{"formula": "ZnPt5Rh4 (110) surface", "sg": "P4/mmm", "case": "3.9-Å-thick slab", "xc": "TM", "remark": "doubtful: it includes the strain energy of another functional's geometry", "surface energy γ [J/m²]": 2.61}
{"formula": "θ-TaN", "case": "Na substitutional on Ta (NaTa), 1 of 18 replaced", "xc": "r2SCAN+SOC", "mean density of states in a window of roughly ±0.4 eV centred on EF [states/eV per atom]": 0.204}
{"formula": "Zr4InGeN2", "sg": "P-6m2", "case": "neutral Ge-on-In antisite, 32-atom cell", "xc": "HSE06 hybrid DFT", "mean density of states in a window of roughly ±0.4 eV centred on EF [states/eV per atom]": 0.375}
{"formula": "Be2Re", "sg": "P63/mmc", "case": "(10-10) surface, 7.5 Å film", "xc": "TASK", "mean density of states in a window of roughly ±0.2 eV centred on EF [states/eV per atom]": 0.429}
{"formula": "SrTa2O6", "sg": "P-31m", "xc": "HSE06 hybrid DFT", "computed band gap Eg [eV]": 6.10, "experiment": "SrTa2O6 (phase not stated): band gap = 4.4 eV (powder)"}
{"formula": "cinnabar (HgS)", "sg": "P3221", "case": "Si substitutional on Hg (SiHg), 1 of 12 replaced", "xc": "r2SCAN+rVV10", "computed maximum bandgap in the neighbourhood of the Fermi energy [eV]": 0.312, "computed ε(lowest unoccupied) − ε(highest occupied) [eV]": 0.269, "experiment": "undoped HgS (hexagonal, P3121): band gap = 2.0 eV (300 K)"}
{"formula": "PbGe2Br6", "case": "neutral Br monovacancy (VBr) (next to 2 Ge and 1 Pb) in a sheet, 27-atom supercell", "xc": "r2SCAN meta-GGA", "remark": "doubtful", "M_tot per cell [Bohr magnetons]": 1}
{"formula": "Al2ZnO4 spinel", "sg": "Fd-3m", "case": "Rh substitutional on Al (RhAl), 1 of 8 replaced", "xc": "rSCAN", "remark": "doubtful: it includes the strain energy of another functional's geometry", "ΔE_sub [eV]": 6.21}
{"formula": "Sn4Ni2Ca3", "sg": "C2/m", "case": "Al substitutional on Sn (AlSn) (9-fold site), 1 of 16 replaced", "xc": "r2SCAN meta-GGA", "unit-cell parameter a [Å]": 11.18, "lattice constant b [Å]": 4.546, "lattice parameter c [Å]": 8.657, "mean dopant–nearest-neighbour distance [Å]": 2.301, "volumetric strain based on volume per atom [%]": -0.868}
{"formula": "MoNiAs", "sg": "P-62m", "xc": "r2SCAN meta-GGA", "unit-cell parameter a [Å]": 5.977, "lattice parameter c [Å]": 3.887, "D_calc [g/cm^3]": 9.512, "nearest-neighbor distance averaged over all atoms [Å]": 2.382, "shortest interatomic distance d_min [Å]": 2.294}
{"formula": "GaAgP2Se6", "sg": "P-31c", "xc": "HSE06+D3", "computed band gap Eg [eV]": 1.48, "experiment": "GaAgP2Se6 (α, orthorhombic, Pbca): band gap = 2.6 eV"}
{"formula": "SnYMg2N", "sg": "P4/mmm", "case": "neutral Mg self-interstitial (Mg(i)), 30-atom supercell, referenced to the pure elements", "xc": "r2SCAN+SOC", "remark": "doubtful: it includes the strain energy of another functional's geometry", "formation energy E_f [eV]": 3.48}
{"formula": "AlVO4", "sg": "P2/c", "case": "Ge substituting for Al, 1 in 4", "xc": "PBEsol+U", "M_tot per cell [Bohr magnetons]": 1, "highest spin moment of any atom [Bohr magnetons]": 0.996}
{"formula": "infinite-layer CuSrO2", "sg": "P4/mmm", "case": "Gd substitutional on Sr (GdSr), 1 of 8 replaced", "xc": "DFT (PBEsol)", "mean density of states in a window of roughly ±0.4 eV centred on EF [states/eV per atom]": 0.160, "electron spin polarization in an energy window around EF [%]": 0.48, "M_tot per cell [Bohr magnetons]": 6.997, "highest spin moment of any atom [Bohr magnetons]": 6.877}
{"formula": "B2PAs", "sg": "Cm", "case": "under +1.2% of biaxial strain in the (10-10) plane ({211} on the underlying cubic axes)", "xc": "evGW0@PBEsol", "computed maximum bandgap in the neighbourhood of the Fermi energy [eV]": 1.399, "computed ε(lowest unoccupied) − ε(highest occupied) [eV]": 1.399}
{"formula": "Co3Mo3Nb", "sg": "P-6m2", "xc": "r2SCAN meta-GGA", "ΔEf [eV atom⁻¹]": 0.05}
{"formula": "Bi2CoLa4", "sg": "I4/mmm", "xc": "PBEsol+DMFT", "largest local d moment surviving at long times in the paramagnet [Bohr magnetons]": 0.038, "maximum short-time (τ = 0) d-shell moment [Bohr magnetons]": 1.389, "mass enhancement factor": 1.028}
{"formula": "Ta2Ti4C5 (110) surface", "sg": "C2/m", "case": "8.8-Å-thick slab", "xc": "AM05", "remark": "doubtful: it includes the strain energy of another functional's geometry", "surface energy γ [J/m²]": 3.29}
{"formula": "Tl2PdBr2Cl4 (101) surface", "sg": "I4/mmm", "case": "11.3-Å-thick slab", "xc": "r2SCAN meta-GGA", "surface energy γ [J/m²]": 0.09}
{"formula": "Sn2Ge4SeTe5", "sg": "Pm", "case": "neutral Te-on-Ge antisite (TeGe) (next to 1 Se and 5 Te), 48-atom supercell, referenced to the pure elements", "xc": "HSE06 hybrid DFT", "remark": "doubtful: it includes the strain energy of another functional's geometry", "formation energy E_f [eV]": 1.34}
{"formula": "MoSi2-type Ti2Pd", "sg": "I4/mmm", "case": "Au substituting for Ti, 1 in 18", "xc": "r2SCAN+SOC", "ΔE_sub [eV]": 0.37}
{"formula": "AlCu4", "sg": "P-3m1", "xc": "HSE06 hybrid DFT", "remark": "doubtful: it includes the strain energy of another functional's geometry", "ΔEf [eV atom⁻¹]": -0.03}
{"formula": "CrZr6N7", "sg": "R-3m", "case": "neutral Cr-on-Zr antisite (CrZr) (site 3 of 3), 42-atom supercell", "xc": "r2SCAN meta-GGA", "average outward relaxation of the first-neighbor shell around the defect [Å]": -0.094, "greatest distance moved by any host atom [Å]": 0.100}
{"formula": "Ga3N2As", "sg": "P3m1", "case": "neutral As monovacancy (VAs) (site 1 of 2), 36-atom supercell", "xc": "r2SCAN meta-GGA", "mean density of states in a window of roughly ±0.4 eV centred on EF [states/eV per atom]": 0.056}
{"formula": "VKCl6 (110) surface", "sg": "F-43m", "case": "6.8-Å-thick slab", "xc": "HSE06 hybrid DFT", "surface energy γ [J/m²]": 0.02}
{"formula": "ordered LiBr0.5I0.5 (010) surface", "sg": "Cm", "case": "6.5-Å-thick slab", "xc": "GW (G0W0@PBE)", "remark": "doubtful", "computed band gap Eg [eV]": 7.37}
{"formula": "Mg2Cd3Se2Te3", "sg": "Cm", "case": "(010) surface, 4.5 Å film", "xc": "HSE06 hybrid DFT", "computed minimum direct band gap [eV]": 3.154}
{"formula": "AlAgSiTe4", "sg": "I-4", "case": "neutral Te-on-Ag antisite (TeAg), 35-atom supercell, referenced to the pure elements", "xc": "r2SCAN meta-GGA", "formation energy E_f [eV]": 2.11}
{"formula": "GaIn5N6", "sg": "P2", "case": "neutral H interstitial defect (H(i)), 24-atom supercell, referenced to the pure elements", "xc": "PBEsol+D3(BJ)", "remark": "doubtful: it includes the strain energy of another functional's geometry", "formation energy E_f [eV]": 0.64}
{"formula": "AuLaBa2", "sg": "P4mm", "case": "Ga substitutional on Au (GaAu), 1 of 8 replaced", "xc": "AM05", "mean density of states in a window of roughly ±0.4 eV centred on EF [states/eV per atom]": 1.187}
{"formula": "Ga2InAs3 (110) surface", "sg": "C2221", "case": "16.5-Å-thick slab", "xc": "HSE06 hybrid DFT", "surface energy γ [J/m²]": 0.87}
{"formula": "fluorite CaF2", "case": "Ta substitutional on Ca (TaCa), 1 of 8 replaced", "xc": "DFT (PBEsol)", "M_tot per cell [Bohr magnetons]": 1.074, "highest spin moment of any atom [Bohr magnetons]": 0.645}